Q: What does r²SCAN give for an O atom (bonded to 1 In, 1 Ga and 2 Zn; 3.00 Å from the defect) at interstitial H (charge +1; as a hydroxyl; nearest metals Ga at 2.4 Å, Zn at 2.5 Å, In at 2.7 Å, Ga at 2.8 Å and In at 3.1 Å) in InGaZnO4 in the amorphous phase (remark: such values missed their lab check; a learned potential made the glass; the sign means little, as η is near 1)?
A: The C_Q (e²qQ/h) of ¹⁷O is -1.32 MHz and the quadrupolar asymmetry parameter η_Q is 0.96.

Q: What does r2SCAN + Landauer transport give for the Σ = 3 (77-8)_1/(-1-14)_2 asymmetrical [1-10] tilt boundary in b.c.c. molybdenum (remark: this method missed its lab check; may not be converged)?
A: The specific resistance is 0.714 fΩ m², the average electron reflection coefficient, incident from the (77-8) grain is 46.1 %, the average electron reflection coefficient, incident from the (-1-14) grain is 47.0 % and the Landauer–Büttiker conductance per unit area is 0.6523 ×10¹⁵ S/m².

Task: estimate the HSE06-D3(BJ)//r2SCAN+rVV10 result for the reaction OH* + BuSH → SBu* + H2O (BuSH = butanethiol) on amorphous TiO2 surface bearing 4.1 OH groups per nm² (1.46 nm² cell) (remark: not checked against measurements; one patch of a glass that a learned potential made).
Answer: final-state energy with products adsorbed, relative to reactants at infinite separation -0.89 eV, ΔE_r for non-interacting reactants going to non-interacting products -0.21 eV and desorption energy of the gaseous by-product 0.68 eV

Task: estimate the DD-r2SCAN result for N(i)-Sb(Si) in diamond cubic Si (Fd-3m) (net spin 1 μB at charge +1 and 0 μB at charge 0) (remark: such values missed their lab check).
Answer: vertical photoluminescence energy for electron capture at charge +1 0.28 eV, vertical optical ionization energy, electron to the conduction band, initial charge state 0 1.14 eV and Franck-Condon photoionization energy for hole release from charge +1 0.87 eV